Simulation summary

formula & symmetry & system & functional & remark & result \\
\hline
gaseous (CH2SiH2)2 & - & name: 1,3-disilacyclobutane & ωB97X-D3(BJ) & - & Hirshfeld partial charge of each CH2 moiety -0.19 e; Hirshfeld partial charge of each SiH2 moiety 0.19 e \\
wurtzite Al0.75Sc0.25N with Zn on 18.8% of the cation sites and compensating vacancies on 6.25% of the N sites & - & stress-free, one quasi-random Al27Sc12Zn9N45 cell, uniform polarization reversal through the layered hexagonal structure & HSE06 on r²SCAN+rVV10 geometries & - & calculated energy band gap (at the transition state) 1.65 eV \\
Mg2Cu3Si & P63/mmc & - & RPBE + Boltzmann transport & the same calculation in r2SCAN missed its lab check & a-axis phonon-limited resistivity at 295 K 12.1 μΩ cm; electrical resistivity due to phonon scattering at 295 K, current along c 5.25 μΩ cm; ρph,avg at 295 K (average over directions) 8.43 μΩ cm \\
amorphous oxide of In and Ga in the atomic ratio 1:2 & - & In atom (bonded to 7 O at 2.05 to 2.56 Å), sample 1, generated by quenching, no defect introduced & r2SCAN & such values missed their lab check, which had only other elements; a learned potential made the glass; the sign means little, as η is near 1 & indium-115 quadrupolar coupling C_Q -156 MHz; EFG asymmetry parameter η 0.92 \\
zircon-type HfO4Si & - & Hf vacancy defect, charge -4, atom: O with 1 Si at 1.58 Å and 1 Hf at 2.05 Å, 2.2 Å from the defect & r2SCAN & - & ground-state Bader charge of O -1.44 e; change in O Bader charge relative to the perfect crystal 0.04 e \\
NH adsorbed on Mo(111) & - & lateral cell area: 1.2 nm² & optB88-vdW//rev-vdW-DF2 & the surface itself rearranges; at best metastable in rev-vdW-DF2 & E_f per adsorbate at 15.0 nm⁻² (average, referenced to NH3(g) and H2(g)) -0.48 eV \\
a-InGaZnO (In:Ga:Zn = 1:4:1) & - & O atom (neighbours Ga at 1.90 Å (which has 4 O), Ga at 1.91 Å (4 O), In at 2.25 Å (4 O), Zn at 2.48 Å (5 O); 3.08 Å from the defect) at an O vacancy (charge +1; the missing O was bonded to 1 In and 1 Ga; nearest metals Ga at 1.9 Å, In at 1.9 Å, Ga at 2.7 Å, Zn at 3.0 Å and Ga at 3.6 Å) & HSE06 on r²SCAN geometries & not checked against measurements; a learned potential made the glass; this form is never the stable one in HSE06 & ¹⁷O isotropic hfcc -66.9 MHz; oxygen-17 principal hyperfine parameter A of smallest magnitude -53.4 MHz; oxygen-17 principal hyperfine parameter A of intermediate magnitude -53.8 MHz; ¹⁷O hyperfine coupling Azz (largest-magnitude principal value) -93.4 MHz \\
OH-terminated SiO2(101) (α-cristobalite, single silanols, 4.9 OH nm⁻²) & - & etch step (*O)3TiF + HF(g) + H2O(g) → (*O)2TiF2···*OH + H2O(g) (HF adding across the Ti-O back bond, with H2O as the proton's relay; Ti in place of the reacting Si atom), 1.63 nm² slab model & r²SCAN+rVV10 & - & position of the slab's highest filled level prior to reaction, with the vacuum level set to zero -8.26 eV; energy of the lowest unoccupied state of the initial slab, referenced to vacuum -3.30 eV; μ⊥(TS) − μ⊥(initial surface) per cell, positive toward the vacuum 0.04 e Å \\
the second transition state in the aqueous cleavage of the Si-H bond of Si(OH)F2-H by HF & - & 3 further explicit waters, etchant at 1 mol/L, associative path; at this point: Si-H breaks and 2 H transfers & B3LYP-D4/C-PCM & - & Si–H distance to the leaving group 1.717 angstrom; absolute value of the imaginary frequency 647 cm⁻¹ \\
HfO2 & P2_1/c & baddeleyite type, a < b < c, β = 100°, shear plane (110), shear direction [001], all other σij = 0 & r2SCAN & - & strain perpendicular to the slip plane at a shear strain of 13.6% 0.7 % \\
amorphous oxide of Ga and Zn in the atomic ratio 1:1 & - & Zn atom (neighbours O at 1.94, 2.02, 2.03 and 2.11 Å; H at 1.89 Å; nearest metal Zn at 2.80 Å; 1.89 Å from the defect) at interstitial H (charge 0; as H on metal; nearest metals Zn at 1.8 Å, Zn at 1.9 Å, Ga at 2.5 Å, Ga at 3.2 Å and Zn at 3.5 Å) & LAK on r²SCAN geometries & a learned potential made the glass; the structure isn't a minimum in HSE06; the isotropic part lacks core polarization; this form is never the stable one in HSE06 & ⁶⁷Zn Fermi contact coupling constant -27.1 MHz; ⁶⁷Zn hyperfine principal value (smallest in magnitude) -17.8 MHz; intermediate-magnitude ⁶⁷Zn A-tensor principal component -27.2 MHz; ⁶⁷Zn hyperfine tensor eigenvalue of greatest magnitude -36.4 MHz \\
Ruddlesden-Popper-type Sr2HfO4 & - & pseudomorphic (001) layer, equibiaxial strain 0%, crystal symmetry P42/ncm & DD-PBE0 on r²SCAN+rVV10 geometries & not checked against measurements & calculated energy band gap 6.12 eV \\